Computed values

| crystal | symmetry | system | theory | cell length a [Å] | unit-cell parameter c [Å] | mass density [g/cm3] | avg. NN distance r$_{NN}$ [Å] | shortest Te–neighbor distance in the first coordination shell [Å] | distance from Te to its farthest first-shell neighbor [Å] |
|---|---|---|---|---|---|---|---|---|---|
| trigonal ordered CdSe$_{0.5}$Te$_{0.5}$ | P3m1 | +1.6% (0001) biaxial strain | PBEsol | 4.504 | 7.159 | 5.695 | 2.689 | 2.781 | 2.812 |